Task: estimate the B3LYP-D4/C-PCM result for the aqueous-phase oxidation of In(OH)2(H2O)-PH2 (a model cluster for InP) with H2O2 at the In-P bond (no additional explicit water molecules, 1 M etchant, stepwise oxidation) (remark: this method missed its lab check; B3LYP-D4 and ωB97M-V disagree, so the saddle may be misplaced; the metal has fewer neighbors than in many solids, so may react far more easily than its film; the metal may hold too few waters; ωB97M-V's barriers on metals are below measured ones).
Answer: Gibbs energy rise at 25 °C (between the two points that set ωB97M-V's barrier) 99.5 kJ/mol

Q: What does B3LYP-D4/C-PCM give for the rupture of the B–O bond of B(OH)2-OSi(OH)3 (a molecular model of borosilicate glass) by the OH⁻ anion in water (4 added explicit waters, c(etchant) = 1 mol/L, along the associative path) (remark: this method missed its lab check)?
A: The Gibbs energy rise at 25 °C (between the two points that set ωB97M-V's barrier) is 40.9 kJ/mol.

Q: What does B3LYP-D4/C-PCM give for the aqueous cleavage of the Zn-O bond of Zn(OH)(H2O)2-OZn(OH)(H2O)2 (a cluster model of an oxide of In, Ga, Zn or Sn, such as IGZO or ITO) by acid hydrolysis with H3O⁺ (reactants plus 3 explicit H2O, etchant conc. 1 M, hydrolysis route) (remark: this method missed its lab check; the metal has fewer neighbors than in many solids, so may react far more easily than its film; the metal may hold too few waters; ωB97M-V's barriers on metals are below measured ones; forms with a further bridge, which can be much lower, were left out)?
A: The Gibbs energy rise at 25 °C (between the two points that set ωB97M-V's barrier) is 38.4 kJ/mol.

Task: estimate the B3LYP-D4/C-PCM result for the splitting of the silicon model compound Si(SiH3)2(OH)-SiH3 at the Si-Si bond by the OH⁻ anion in water (2 added explicit waters, c(etchant) = 1 mol/L, along the associative path) (remark: this method missed its lab check).
Answer: Gibbs energy rise at 25 °C (between the two points that set ωB97M-V's barrier) 70.1 kJ/mol

Q: What does B3LYP-D4/C-PCM give for the In-P hydrolysis step in acidic wet etching of InP (modeled by the In(OH)2(H2O)-PH2 cluster) with aqueous H3O⁺ (reactants plus 3 explicit H2O, etchant conc. 1 M, hydrolysis route) (remark: this method missed its lab check; the metal has fewer neighbors than in many solids, so may react far more easily than its film; the metal may hold too few waters; ωB97M-V's barriers on metals are below measured ones)?
A: The Gibbs energy rise at 25 °C (between the two points that set ωB97M-V's barrier) is 83.6 kJ/mol.

Task: estimate the B3LYP-D4/C-PCM result for aqueous-phase scission of the indium–nitrogen bond in In(OH)F(H2O)-NHIn(OH)2(H2O) (a molecular model for InN) by HF (3 added explicit waters, c(etchant) = 1 mol/L, via initial addition of the new group to the metal) (remark: this method missed its lab check; the metal has fewer neighbors than in many solids, so may react far more easily than its film; the metal may hold too few waters; ωB97M-V's barriers on metals are below measured ones; forms with a further bridge, which can be much lower, were left out).
Answer: Gibbs energy rise at 25 °C (between the two points that set ωB97M-V's barrier) 67.8 kJ/mol

Q: What does B3LYP-D4/C-PCM give for the aqueous cleavage of the Si-O bond of the silicon oxynitride cluster model Si(NH2)(OH)2-OSiH3 by HF with HCl (associative reaction path, 1 M etchant as a preformed complex, 3 added explicit waters) (remark: this method missed its lab check; probably overstates the barrier, as another protonated group would leave first)?
A: The Gibbs energy rise at 25 °C (between the two points that set ωB97M-V's barrier) is 38.7 kJ/mol.

Q: What does B3LYP-D4/C-PCM give for H2PO4⁻-mediated cleavage of the Si-O bond of Si(OH)F2-OH in water (3 added explicit waters, c(etchant) = 1 mol/L, along the associative path) (remark: this method missed its lab check)?
A: The Gibbs energy rise at 25 °C (between the two points that set ωB97M-V's barrier) is 40.3 kJ/mol.

Q: What does B3LYP-D4/C-PCM give for aqueous Si–N bond cleavage in Si(NH2)(OH)2-N(SiH3)2 (Si3N4 cluster model) by H2O with the assistance of NH3 (3 added explicit waters, c(etchant) = 1 mol/L, along the associative path) (remark: this method missed its lab check; ωB97M-V's Si-N barriers are far below those from measured etch rates)?
A: The Gibbs energy rise at 25 °C (between the two points that set ωB97M-V's barrier) is 68.7 kJ/mol.

Q: What does B3LYP-D4/C-PCM give for the aqueous cleavage of the Ga-O bond of Ga(OH)2(H2O)-OGa(OH)2(H2O) (a cluster model of Ga2O3) by H3PO4 (3 further explicit waters, etchant at 1 mol/L, a path on which the metal first binds the new group) (remark: this method missed its lab check; the metal has fewer neighbors than in many solids, so may react far more easily than its film; the metal may hold too few waters; ωB97M-V's barriers on metals are below measured ones; forms with a further bridge, which can be much lower, were left out)?
A: The Gibbs energy rise at 25 °C (between the two points that set ωB97M-V's barrier) is 16.8 kJ/mol.

Q: What does B3LYP-D4/C-PCM give for the aqueous oxidation of the Si-H bond of Si(SiH3)3-H (a cluster model of silicon) by H2O2 (6 further explicit waters, etchant at 1 mol/L, one-step oxidation) (remark: this method missed its lab check)?
A: The Gibbs energy rise at 25 °C (between the two points that set ωB97M-V's barrier) is 138.4 kJ/mol.

Task: estimate the B3LYP-D4/C-PCM result for the aqueous-phase Ge–Ge cleavage reaction of GeH2(GeH3)-GeH3 (a cluster model for Ge) with F⁻ (no further explicit waters, etchant at 1 mol/L, direct path with no adduct) (remark: this method missed its lab check; rough, as its top isn't a saddle; with so few waters the barrier may be far off; ωB97M-V's barriers for Ge and SiGe are far above those from measured etch rates).
Answer: Gibbs energy rise at 25 °C (between the two points that set ωB97M-V's barrier) 79.2 kJ/mol